With r²SCAN on r²SCAN+rVV10 geometries, we obtain for a surface Mo atom (bonded to 10 Mo, and to 2 C and Ru of the adsorbate; 0.1 Å below the adsorbate-free surface's top heavy atom) beside intact adsorbed tricarbonyl(1,3-cyclohexadiene)ruthenium on bare Mo(110) surface (coverage 0.89 × 10¹⁴ cm⁻²) a Q_Bader of Mo (ground state) of 0.33 e and a Bader charge of Mo with the core hole (hole charge included) of -0.14 e.
Calculations on a Mo atom (in MoO2; bonded to 2 O, and to 9 Al of the surface) of the adsorbed product of the step MoO2Cl* → MoO2* + Cl* (earlier: MoO2Cl2 dissociates at its bond to Cl) on bare Al(111) surface (coverage 0.91 × 10¹⁴ cm⁻²) with r²SCAN on r²SCAN+rVV10 geometries (remark: the product may have lower forms) yield a Q_Bader of Mo (ground state) of -1.45 e, a Bader charge of Mo with the core hole (hole charge included) of -1.90 e and a Bader electron gain ΔN of the adsorbate in response to core ionization (overestimates the transferred charge) of 1.43.